{"compound": "titanium-doped silicon (Fd-3m) with a substitutional dopant concentration of 7.7×10²⁰ cm⁻³ (1.56 at.%)", "system": "periodic dopants in charge state q = 0, undoped lattice parameters from r2SCAN, w/o SOC", "method": "DFT-r2SCAN", "remark": "not checked against measurements", "host-core-aligned shift of the valence band maximum (VBM) with doping [eV]": -0.102, "Bloch character retained by the valence band edge [%]": 90, "Ti character of the VBM [%]": 13, "shift of the conduction band minimum on doping, referenced to the host atomic cores [eV]": -0.120, "unfolded weight at the conduction band edge E_c [%]": 60, "Ti character at the bottom of the conduction band [%]": 49}
{"compound": "selenium-doped germanium (Fd-3m) with a substitutional dopant concentration of 3.4×10²⁰ cm⁻³ (0.781 at.%)", "system": "periodic charge-neutral doping, pristine r2SCAN lattice constants, SOC not included, using the L-valley conduction band edge", "method": "DFT-r2SCAN", "remark": "not checked against measurements; its carriers are neither clearly free nor bound", "host-core-aligned shift of the valence band maximum (VBM) with doping [eV]": -0.052, "Bloch character retained by the valence band edge [%]": 97, "Se character of the VBM [%]": 0.9, "shift of the conduction band minimum on doping, referenced to the host atomic cores [eV]": -0.077, "unfolded weight at the conduction band edge E_c [%]": 90, "Se character at the bottom of the conduction band [%]": 1.2}
{"compound": "SiGe (F-43m) with V on 3.12% of the Si sites (7.3×10²⁰ cm⁻³)", "system": "ordered alloy, periodic array of neutral dopants, at the undoped r2SCAN lattice, no spin-orbit coupling", "method": "DFT-r2SCAN", "remark": "not checked against measurements", "host-core-aligned shift of the valence band maximum (VBM) with doping [eV]": -0.070, "Bloch character retained by the valence band edge [%]": 87, "V character of the VBM [%]": 11, "VBM exchange splitting ΔE_ex (minority − majority) [eV]": 0.136, "shift of the conduction band minimum on doping, referenced to the host atomic cores [eV]": 0.048, "unfolded weight at the conduction band edge E_c [%]": 82}
{"compound": "heavily bismuth-doped GaN (P63mc, 2.78% of the nitrogen replaced, 1.2×10²¹ dopant atoms/cm³)", "system": "periodic dopants in charge state q = 0, undoped lattice parameters from r2SCAN, w/o SOC", "method": "LAK on r2SCAN geometries", "remark": "not checked against measurements", "host-core-aligned shift of the valence band maximum (VBM) with doping [eV]": -0.144, "Bloch character retained by the valence band edge [%]": 80, "Bi character of the VBM [%]": 0.9, "shift of the conduction band minimum on doping, referenced to the host atomic cores [eV]": 0.005, "unfolded weight at the conduction band edge E_c [%]": 92, "Bi character at the bottom of the conduction band [%]": 0.9}
{"compound": "carbon-doped GaAlAs2 (P-4m2) containing 6.8×10²⁰ cm⁻³ of substitutional C_Al (6.25% of that sublattice)", "system": "ordered alloy, periodically repeated neutral dopants, lattice constants fixed at the undoped r2SCAN values, no SOC", "method": "TASK on r2SCAN geometries", "remark": "not checked against measurements", "host-core-aligned shift of the valence band maximum (VBM) with doping [eV]": 0.017, "Bloch character retained by the valence band edge [%]": 98, "C character of the VBM [%]": 0.6, "VBM exchange splitting ΔE_ex (minority − majority) [eV]": 0.022, "shift of the conduction band minimum on doping, referenced to the host atomic cores [eV]": -0.065, "unfolded weight at the conduction band edge E_c [%]": 91}
{"compound": "Br-doped SnO2 (P42/mnm, 1.04% of O sites substituted, 5.7×10²⁰ cm⁻³)", "system": "periodically repeated neutral impurities of C_2v symmetry, r2SCAN lattice of the pure host, spin-orbit coupling not included", "method": "TASK on r2SCAN geometries", "remark": "not checked against measurements; another form is close in energy, and other methods may prefer it", "host-core-aligned shift of the valence band maximum (VBM) with doping [eV]": -0.004, "Bloch character retained by the valence band edge [%]": 96, "Br character of the VBM [%]": 1.4, "shift of the conduction band minimum on doping, referenced to the host atomic cores [eV]": -0.038, "unfolded weight at the conduction band edge E_c [%]": 98, "Br character at the bottom of the conduction band [%]": 0.6}
{"compound": "InSb (space group F-43m) doped with 4.5×10²⁰ cm⁻³ Cd occupying 3.12% of the In sublattice", "system": "non-SOC calculation, ordered array of charge-neutral dopants, undoped r2SCAN+rVV10 cell parameters", "method": "LAK on r2SCAN geometries", "remark": "not checked against measurements", "host-core-aligned shift of the valence band maximum (VBM) with doping [eV]": 0.064, "Bloch character retained by the valence band edge [%]": 98, "Cd character of the VBM [%]": 1.3, "shift of the conduction band minimum on doping, referenced to the host atomic cores [eV]": 0.059, "unfolded weight at the conduction band edge E_c [%]": 98, "Cd character at the bottom of the conduction band [%]": 0.9}
{"compound": "InN (space group P6_3mc) doped with 8.9×10²⁰ cm⁻³ of Sn replacing 2.78% of the In atoms", "system": "periodic dopants in charge state q = 0, undoped lattice parameters from r2SCAN, w/o SOC", "method": "DFT-r2SCAN", "remark": "not checked against measurements", "host-core-aligned shift of the valence band maximum (VBM) with doping [eV]": -0.034, "Bloch character retained by the valence band edge [%]": 96, "Sn character of the VBM [%]": 0.2}